First-principles data

Within GFN1-xTB (tight binding), NbTiMoS$_{6}$ (P3m1) (-1% isotropic strain within the (0001) plane) (remark: doubtful: it relaxed to a cell whose proportions differ from the given one's by over 8%) is found to have a volume of 16.4 Å³/atom.